[ωB97M-V/SMD//B3LYP-D4] first transition state in the aqueous cleavage of the Si-Si bond of SiH(OSiH3)2-SiH3 (a cluster model of silicon's native oxide) by water (helped by NH3), 3 further explicit waters, etchant at 1 mol/L, associative path; at this point: Si-O forms and H transfer: Si-Si Wiberg bond order (bond to the leaving group) = 0.92, IAO net charge q(Si) of the central atom = 1.19 e, partial charge on the leaving silicon from intrinsic atomic orbital analysis = 0.30 e, forming-bond Si–O Wiberg index = 0.33
[PBEsol] polar Pca2₁ HfO2 with cation-site fractions of 3.12% Ca and 6.25% Ta, 0 GPa, Hf29Ta2CaO64 quasirandom supercell, single configuration (remark: not checked against measurements): mean optical dielectric constant = 5.18
[r2SCAN] beta-N4Si3, Hf-for-Si substitution complexed with a Ge-for-Si substitution, ground-state structure at each charge state q (remark: the pair may not be bound; its two charges lie on unlike sites or axes; not checked against measurements): trap level Et − Ev (0/2-) = 3.68 eV, pressure coefficient of ε(0/-2) − EV = 1 meV/GPa, pressure coefficient of the (0/-2) transition level relative to the conduction band, as depth below the CBM = 13 meV/GPa
[ωB97M(2) with measured sublimation enthalpies and rev-vdW-DF2's formation energy of the solid] the reaction TiCpCl3(g) + 7 SiH2I2(g) → TiSi2(s) + 7/2 SiI4(g) + 3/2 SiCl2(g) + 5/2 C2H2(g) + 7 H2(g) (remark: the same calculation in ωB97M-V missed its lab check): reaction enthalpy at 298 K = 7.12 eV
[TASK] V_O decorated with 2 H near the interface between SiO2 and the (11-20) face of 4H-SiC, 0.6 Å into the a-SiO2 from interface 1 (remark: one site in one model; one charge is only metastable; the passivant doesn't stay bonded at the defect; the same calculation in HSE06 missed its lab check): position of the 0/-1 charge transition level relative to the valence-band maximum of 4H-SiC = 3.85 eV, position of the 0/-2 charge transition level relative to the valence-band maximum of 4H-SiC = 3.46 eV
[r2SCAN] Ge in Fd-3m, cubic, ordered Al-for-Ge substitution (1 per 16 Ge sites), F-43m Ge15Al cell, zero net charge, (111)[11-2] shear deformation with all other strains free to relax: strain normal to the shear plane at 1.4% shear strain = 0.0 %, strain normal to the shear plane at 3.5% shear strain = -0.1 %, strain normal to the shear plane at 7% shear strain = 0.0 %, strain normal to the shear plane at 10.5% shear strain = 0.0 %, strain normal to the shear plane at 14% shear strain = 0.0 %, strain normal to the shear plane at 17.5% shear strain = -0.1 %
[PBEsol ΔSCF on HSE06 geometries] SiO2/GaN structure with polar interfaces, Ga atom (bonded to 3 N at 1.87 to 1.89 Å; 3.2 Å from the defect's centre; 1.1 Å into the GaN from the interface at the Ga face (0001) of GaN) at an O vacancy with added H (charge +1; 0.9 Å into the amorphous SiO2 from the interface at the Ga face (0001) of GaN) in a stack (remark: atoms' shifts narrowly missed their lab check; one small model of the interface): Ga 2p core-level shift (CLS) referenced to the same atom in the defect-free cell = 0.68 eV, initial-state part of the defect-induced Ga 2p BE shift (same atom, with vs. without the defect) = 0.85 eV, screening part of the defect-induced Ga 2p core-level shift (same atom, with vs. without the defect) = -0.17 eV
[r²SCAN+rVV10] clean Si(100)-p(2×2) with buckled dimers, band of the C-C stretch of CH bonded to two C and Hf (mixed with the bend of CH bonded to two C and Hf; the higher in wavenumber of 2 such; 2 modes per cell) at the reacting site after the step HfCp(NMe2)3 → Hf(C5H5)(NMe2)2* + NMe2*, cell covering 1.2 square nanometres (remark: the product may have lower forms): intensity-weighted average harmonic wavenumber = 1390 cm⁻¹, harmonic wavenumber with deuterium substituted for hydrogen = 1356 cm⁻¹
[RPBE on rescaled r²SCAN geometries] Al2Pt in Fm-3m, cubic, Br bound to the Pt vacancy, vacancy creation plus Br insertion beside 8 Al, HBr dissociating to supply Br and give off H2, removed Pt at the pure element's chemical potential (remark: not checked against measurements): solution energy E_sol excluding zero-point energy = 3.19 eV, ZPE-corrected solution energy (ZPE from r2SCAN) = 3.18 eV
[PBEsol ΔSCF on r²SCAN geometries] α-quartz O2Si in P3_221, trigonal, Cu in an interstitial position complexed with an Al-for-Si substitution, charge 0, atom: O with 1 Si at 1.61 Å, 1 Al at 1.77 Å and 1 Cu at 2.11 Å, 1.8 Å from the defect (remark: such values missed their lab check): O 1s core-level shift relative to the perfect crystal = -0.72 eV
[rev-vdW-DF2//r²SCAN+rVV10] clean (10-10) face of AlN, reaction GeH4(g) → GeH3* + H* (dissociative adsorption; GeH3 goes to the N atom and H to the Al atom) at two bonded surface atoms (bare Al and bare N), cell cross-section 1.23 nm² parallel to the surface (remark: r2SCAN+rVV10 missed its lab check on barriers): activation barrier relative to the adsorbed state = 0.32 eV, transition-state energy relative to the separated reactants = -0.17 eV, reverse barrier = 1.71 eV
[ωB97X-D3(BJ)] metathesis reaction RuCl4 + AlH(CH3)2 → RuHCl3 + Al(CH3)2Cl in the gas phase: length of the newly formed Al–Cl bond in the second product = 2.11 Å, BO_Mayer(Al–Cl) of the new bond in product 2 = 1.14, Hirshfeld charge on Al in the second product = 0.58 e
[RPBE//r²SCAN+rVV10] GaAs(110) slab, initially bare, with F surface coverage of 13.3 atoms per square nanometre, reaction 1/2 F2(g) → F(surface), simulation cell with a 1.35 nm² cross-section parallel to the surface (remark: r2SCAN+rVV10 missed its lab check on metals; a rebuilt layer, which a real surface needn't reach): mean energy of reaction for building up this coverage from zero = -3.03 eV, average reaction energy from 11.8 per nm² to this coverage = -2.95 eV
[G0W0@ωB97X-D3(BJ)//ωB97X-D3(BJ)] gaseous AlMe2(NiPr2), name: (diisopropylamido)dimethylaluminium: EB of occupied level 1 (numbered from the HOMO, degenerate levels grouped) = 8.2 eV
[PBEsol with a finer k-mesh on r²SCAN+rVV10 geometries] short-circuited metal-insulator-metal stack (metal: Pt(111), insulator: wurtzite AlN(0001)), 8 cation planes thick, fcc Pt strained to fit the film, abrupt single-domain model, with 1/3 H added for each outermost cation at its top interface, polarized away from the top interface (remark: the same calculation in HSE06 missed its lab check; an electrode reconstructed): n-type Schottky barrier with polarisation pointing away from the interface = 2.90 eV, electron Schottky barrier height with polarization pointing toward the interface = 2.99 eV, Φp (P pointing away from the interface) = 1.33 eV, hole Schottky barrier height with polarization pointing toward the interface = 1.24 eV
[RPBE//rev-vdW-DF2] monatomic iodine adsorbed on the Si-terminated (112) facet of tetragonal-phase WSi2 after adsorption of 12.9 oxygen atoms per square nanometer, 1.24 nm² of surface per periodic cell (remark: the same calculation in rev-vdW-DF2 missed its lab check on clean surfaces; the surface itself rearranges; may include a further rebuilding of the surface): adsorbate binding energy (negative = attractive) = -1.49 eV, change in adsorption energy relative to the clean surface (positive = weaker binding) = 0.86 eV